Calculated properties

Ta2AgPd3Cu2 [I4/mmm] by PBEsol → mean atomic volume 14.6 Å³/atom
fergusonite LuTaO$_4$ [C2/c, No. 15], Zn-on-Ta substitution (ZnTa), 1 out of 4 by OFR2 → calculated largest spacing between adjacent energy levels near the Fermi level 3.292 eV, calculated HOMO-LUMO energy gap ΔE$_{HL}$ 0.000 eV
MgCu$_5$, (110)-oriented slab, t$_{film}$ ≈ 10 Å, surface ∥ parent {311}_cubic, outermost Cu → Pd by SOGGA → E$_{vac}$ − E$_F$ 4.68 eV
In4NP2As [Pmm2], Sb substituting for N, 1 in 4 by r2SCAN → density of electronic states g(E) within roughly 0.4 eV on either side of the Fermi level 0.071 states/eV per atom
hexagonal ZrRh$_6$Ge$_4$ [P$\bar{6}$m2, No. 187], Sn-on-Ge substitution (SnGe) (6-fold site), 25% Sn doping by r2SCAN → density of electronic states g(E) within roughly 0.4 eV on either side of the Fermi level 0.443 states/eV per atom
MgRuO4, (001) film, about 8 Å thick ({101} on the underlying tetragonal axes), with Se for the outermost O by HSE06 (remark: doubtful) → E$_{vac}$ − E$_{VBM}$ 6.51 eV
tetragonal HfGeO$_4$ [P$\bar{4}$2$_1$m, No. 113] by r2SCAN → length of lattice vector a 4.618 Å, lattice constant c 6.137 Å
cubic WMn$_2$Ga [Fm$\bar{3}$m, No. 225], (110) slab, 6.2-Å-thick slab by HSE06 (remark: doubtful: the cells may be in different spin or electronic states, so their differences needn't come from the stated change) → density of electronic states g(E) within roughly 0.2 eV on either side of the Fermi level 0.379 states/eV per atom, spin polarisation of the electronic states near the Fermi level 24.33 %, max. atomic spin moment m$_s$ 3.784 Bohr magnetons
La2ScTe2S2 [I4/mmm] by r2SCAN → length of lattice vector a 4.838 Å, lattice constant c 16.47 Å, ρ$_{calc}$ 5.532 g/cm^3, mean nearest-neighbor separation 2.780 Å, minimum interatomic distance 2.419 Å
NaTlO2 [I41/amd], (101) surface, 8.5 Å film by MACE-MPA-0 (machine-learned potential) → surface formation energy 0.46 J/m²
monoclinic Bi$_4$Sb$_2$SeTe$_8$ [Cm, No. 8], atomically thin sheet, 2L by rev-vdW-DF2 (remark: doubtful) → E$_{vac}$ − E$_{CBM}$ 4.84 eV
In$_2$Po$_5$, atomically thin sheet by r2SCAN → E$_{vac}$ − E$_{VBM}$ 4.79 eV
orthorhombic In$_4$GaP$_4$As [Imm2, No. 44], (010) slab, 4.1-Å-thick slab by AM05 (remark: doubtful: it includes the strain energy of another functional's geometry) → surface formation energy 0.50 J/m²
MoNi$_2$, (001)-oriented slab, thickness ≈ 11 Å, Pt substituted for the outermost Ni by PBEsol → mean nearest-neighbor separation 2.548 Å, thickness t measured between outermost atomic centres 9.335 Å, d$_{NN}$ between a substituted site and the rest of the film 2.724 Å
tetragonal Ti$_2$Co [I4/mmm, No. 139], (101) slab, 11.3-Å-thick slab by BLYP (remark: doubtful: it includes the strain energy of another functional's geometry) → surface formation energy 1.85 J/m²
Ga4PAsSb2 [Amm2], neutral P interstitial, 32-atom cell by HSEsol (remark: doubtful: a hybrid seldom loses a moment, so this one has probably kept a false state from its start) → calculated largest spacing between adjacent energy levels near the Fermi level 0.523 eV, calculated HOMO-LUMO energy gap ΔE$_{HL}$ 0.000 eV, cell spin magnetic moment 0.000 Bohr magnetons, max. atomic spin moment m$_s$ 0.001 Bohr magnetons
trigonal FrMnO$_6$At [P312, No. 149] by PBE0 (remark: not the ground state) → calculated HOMO-LUMO energy gap ΔE$_{HL}$ 2.746 eV, max. atomic spin moment m$_s$ 2.717 Bohr magnetons
cubic K$_3$ReH$_6$ [Fm$\bar{3}$m, No. 225], (110) slab, 6.0-Å-thick slab by MACE-MPA-0 (machine-learned potential) → surface formation energy 0.27 J/m²
K3Ag3Sb2 [R-3m], Ge substituting for Sb, 1 in 8 by DD-RSH-CAM → calculated largest spacing between adjacent energy levels near the Fermi level 1.034 eV, calculated HOMO-LUMO energy gap ΔE$_{HL}$ 0.000 eV, cell spin magnetic moment 1 Bohr magnetons, max. atomic spin moment m$_s$ 0.274 Bohr magnetons
orthorhombic Li$_2$H$_6$SO$_3$ [Amm2, No. 38] by r2SCAN+D3(BJ) → enthalpy of formation -1.18 eV/atom
tetragonal ScPt$_5$Si [P4/mmm, No. 123] by OFR2 → calculated energy gap 0.00 eV
monoclinic MgCdTeS [Cm, No. 8] by SOGGA → m$_e$* 0.15 mₑ
tetragonal Sc$_5$IrNi$_4$ [P4/mmm, No. 123], (110) slab, 8.8-Å-thick slab by PBEsol → E$_{vac}$ − E$_F$ 3.69 eV
rhombohedral In$_3$Te [R$\bar{3}$m, No. 166], neutral interstitial C atom (C$_{i}$), 28-atom simulation cell by r2SCAN → maximum host-atom displacement 0.823 Å
cubic Ca$_2$Nb$_2$O$_7$ [Fd$\bar{3}$m, No. 227], Na-on-Ca substitution (NaCa), 1 out of 8 by r2SCAN (remark: doubtful) → average distance from the impurity site to the 2 nearest atoms 2.352 Å
orthorhombic NbO$_2$I [Pnma, No. 62], atomically thin sheet, 1L nanosheet by r2SCAN+D3(BJ) → energy of cleavage 0.26 J/m²
wurtzite CdTe [P6$_3$mc, No. 186], (10$\bar{1}$0) slab, 15.8-Å-thick slab by r2SCAN → surface formation energy 0.24 J/m²
monoclinic TaW$_3$S$_2$Se$_6$ [Pm, No. 6], neutral W antisite on the Se site (WSe) (site 5 of 6), pure-element reservoirs, 24-atom supercell by PET-OMat-S (machine-learned potential) (remark: doubtful: it includes the strain energy of another functional's geometry) → E$_{form}$ 4.89 eV
rhombohedral Ga$_2$Al$_2$N$_3$P [R3m, No. 160], neutral P antisite on the Ga site (PGa) (next to 1 N), pure-element reservoirs, 32-atom supercell by HSE06 (remark: doubtful: it includes the strain energy of another functional's geometry) → E$_{form}$ 0.45 eV
rhombohedral Na$_2$PtI$_6$ [R$\bar{3}$, No. 148], atomically thin sheet, 1L nanosheet by rev-vdW-DF2 → mean nearest-neighbor separation 2.813 Å, thickness t measured between outermost atomic centres 3.222 Å, length of lattice vector a 7.573 Å
tetragonal GaAl$_4$P$_2$As$_3$ [I$\bar{4}$m2, No. 119], (100) slab, 7.9-Å-thick slab by r2SCAN → E$_{vac}$ − E$_{CBM}$ 4.15 eV
triclinic CdHg$_6$Te$_7$ [P1, No. 1], neutral Hg vacancy defect (VHg) (site 2 of 6), 28-atom simulation cell by r2SCAN → calculated HOMO-LUMO energy gap ΔE$_{HL}$ 0.000 eV